Computed values

compound	case	method	remark	result
a 4-atom Ti cluster on Ti(0001)	lowest form found, unreacted with the surface	RPBE	the same calculation in r2SCAN+rVV10 missed its lab check; the slab's magnetism may be an artefact	binding energy per atom against isolated adatoms (positive if bound) 0.30 eV; energy to detach one atom as an isolated adatom 0.21 eV; energy per atom relative to the bulk metal 0.41 eV; binding energy per atom against free atoms (positive if bound) 4.41 eV; energy to split into adsorbed clusters of 2 and 2 atoms 0.68 eV
reaction Al(Me-amd)(CH3)2* → Al(CH3)2* + Me-amd* on Al-terminated θ-CuAl2(001)	Me-amd: N,N'-dimethylacetamidinate	harmonic transition-state theory on r2SCAN+rVV10//rev-vdW-DF2	the same calculation in rev-vdW-DF2 missed its lab check on barriers	log10 of the forward rate constant in s⁻¹ (200 °C) 5.2; log10 of the forward rate constant in s⁻¹ (300 °C) 6.8; log10 of the forward rate constant in s⁻¹ (400 °C) 7.9; log10 of the backward rate constant in s⁻¹ (300 °C, per site at unit coverages) 8.9; log10 of the reaction probability per collision from the gas (300 °C) 0.0
α-Al₂O₃	substitutional Fe impurity at the Al site (FeAl), q = -2, S = 3/2, approximately C3 symmetry	r2SCAN on HSE06 geometries	-	net spin on all the Al atoms 0.01 electrons; net spin on all the Fe atoms 2.79 electrons; net spin on all the O atoms 0.20 electrons
reaction MoH2Cp2(g) + 4 H2(g) → Mo(s) + 5 C2H4(g)	-	CCSD(T) with measured sublimation enthalpies	-	reaction enthalpy at 298 K -0.20 eV